FeNi$_2$CuN [P4/mmm] by r2SCAN+rVV10 → V/N 10.4 Å³/atom